DFT results

Within PET-OMat-S (machine-learned potential), NiFe2 (I4/mmm) is found to have an elastic constant C11 of 318.0 GPa, an elastic constant C12 of 49.05 GPa, an elastic constant C13 of 132.1 GPa, an elastic constant C33 of 310.0 GPa and an elastic constant C44 of 76.61 GPa.
BaCeO2F2 (R3m) was studied in SevenNet-l3i5 (machine-learned potential), where its elastic constant C11 equals 91.38 GPa, its elastic constant C12 equals 99.94 GPa, its elastic constant C13 equals 57.67 GPa, its elastic constant C33 equals 122.2 GPa and its elastic constant C44 equals 42.55 GPa.
Within PET-OMAD-S (machine-learned potential), Au4GaBa (P6/mmm) is found to have an elastic constant C11 of 107.3 GPa, an elastic constant C12 of 128.5 GPa, an elastic constant C13 of 35.17 GPa, an elastic constant C33 of 97.96 GPa, an elastic constant C44 of -108.5 GPa and a highest zone-centre vibration of the computed cell of 145.2 cm⁻¹.
Within DFT-LDA, ZnSn3O4 (I4mm) (remark: doubtful: the cell is unstable against strain in DFT) is found to have an elastic constant C11 of 186.6 GPa, an elastic constant C12 of 1.41 GPa, an elastic constant C13 of 9.37 GPa, an elastic constant C33 of 39.45 GPa and an elastic constant C44 of 5.83 GPa.
Within DFT (r2SCAN), SrNa2GeS4 (I-42m) (remark: doubtful: the cell is unstable against strain in DFT) is found to have an elastic constant C11 of 69.80 GPa, an elastic constant C12 of 11.78 GPa, an elastic constant C13 of 21.10 GPa, an elastic constant C33 of 61.75 GPa and an elastic constant C44 of 12.27 GPa.
NiPtCo (P3m1) was studied in DFT (PBEsol), where its elastic constant C11 equals 452.8 GPa, its elastic constant C12 equals 177.1 GPa, its elastic constant C13 equals 139.1 GPa, its elastic constant C33 equals 417.1 GPa, its elastic constant C44 equals 92.98 GPa and its Poisson's ratio (Hill average) equals 0.298.
Within MACE-MPA-0 (machine-learned potential), ZnPd2Ti (P4/mmm) is found to have an elastic constant C11 of 148.1 GPa, an elastic constant C12 of 156.5 GPa, an elastic constant C13 of 106.8 GPa, an elastic constant C33 of 215.3 GPa and an elastic constant C44 of 56.25 GPa.
Within PET-OMAD-S (machine-learned potential), Sn3GaIn2 (I-4m2) (remark: doubtful: the cell is unstable against strain in DFT) is found to have an elastic constant C11 of -40.07 GPa, an elastic constant C12 of 156.5 GPa, an elastic constant C13 of 33.11 GPa, an elastic constant C33 of 85.97 GPa and an elastic constant C44 of -1.62 GPa.
Within PBE+D3(BJ), MgSrF4 (P4/mmm) is found to have an elastic constant C11 of 120.6 GPa, an elastic constant C12 of 65.46 GPa, an elastic constant C13 of 43.12 GPa, an elastic constant C33 of 189.6 GPa and an elastic constant C44 of -213.3 GPa.
HfSiC2 (P3m1) was studied in DFT (PBE) (remark: doubtful: the cell is unstable against strain in DFT), where its elastic constant C11 equals 290.6 GPa, its elastic constant C12 equals 92.89 GPa, its elastic constant C13 equals 95.50 GPa, its elastic constant C33 equals 373.9 GPa and its elastic constant C44 equals -21.19 GPa.
Within PET-OMat-S (machine-learned potential), Ga2TeSe (R-3m) is found to have an elastic constant C11 of 66.64 GPa, an elastic constant C12 of 36.27 GPa, an elastic constant C13 of 29.80 GPa, an elastic constant C33 of 68.62 GPa and an elastic constant C44 of 7.93 GPa.
Within MACE-MPA-0 (machine-learned potential), GaAgO2 (P3m1) is found to have an elastic constant C11 of 82.64 GPa, an elastic constant C12 of 97.97 GPa, an elastic constant C13 of 71.59 GPa, an elastic constant C33 of 203.5 GPa and an elastic constant C44 of 6.25 GPa.
AlAg2F5 (P4/mmm) was studied in DFT (PBEsol) (remark: doubtful: the cell is unstable against strain in DFT), where its elastic constant C11 equals 77.59 GPa, its elastic constant C12 equals 8.52 GPa, its elastic constant C13 equals 33.05 GPa, its elastic constant C33 equals 159.1 GPa and its elastic constant C44 equals -10.36 GPa.
Within DFT (PBEsol), Al4CuRu (I422) (remark: doubtful: the cell is unstable against strain in DFT) is found to have an elastic constant C11 of 138.3 GPa, an elastic constant C12 of 155.4 GPa, an elastic constant C13 of 63.38 GPa, an elastic constant C33 of 177.3 GPa and an elastic constant C44 of 41.38 GPa.
CoIrMn2Ge2 (P-6m2) was studied in SevenNet-l3i5 (machine-learned potential), where its elastic constant C11 equals 72.67 GPa, its elastic constant C12 equals 326.8 GPa, its elastic constant C13 equals 66.28 GPa, its elastic constant C33 equals 189.6 GPa and its elastic constant C44 equals 11.17 GPa.
Within SevenNet-0 (machine-learned potential), NiPd2RuGe2 (P4/nmm) is found to have an elastic constant C11 of 171.9 GPa, an elastic constant C12 of 161.0 GPa, an elastic constant C13 of 141.3 GPa, an elastic constant C33 of 264.2 GPa and an elastic constant C44 of -12.15 GPa.
Within PET-OMat-S (machine-learned potential), VTiO4 (I-4m2) is found to have an elastic constant C11 of 109.3 GPa, an elastic constant C12 of 329.0 GPa, an elastic constant C13 of 128.9 GPa, an elastic constant C33 of 189.2 GPa and an elastic constant C44 of 45.08 GPa.
ScAlO3 (R-3c) was studied in DFT (r2SCAN) (remark: doubtful: the cell is unstable against strain in DFT), where its elastic constant C11 equals 218.9 GPa, its elastic constant C12 equals 411.5 GPa, its elastic constant C13 equals 92.83 GPa, its elastic constant C33 equals 339.9 GPa and its elastic constant C44 equals 112.3 GPa.
Hf3P2S3 (P-62m) was studied in PET-OMat-S (machine-learned potential), where its elastic constant C11 equals 231.6 GPa, its elastic constant C12 equals 111.4 GPa, its elastic constant C13 equals 31.00 GPa, its elastic constant C33 equals 152.2 GPa and its elastic constant C44 equals -32.83 GPa.
Al3Co3Ti2 (R3m) was studied in PET-OMat-S (machine-learned potential), where its elastic constant C11 equals 150.0 GPa, its elastic constant C12 equals 76.52 GPa, its elastic constant C13 equals 90.74 GPa, its elastic constant C33 equals 201.5 GPa and its elastic constant C44 equals 15.34 GPa.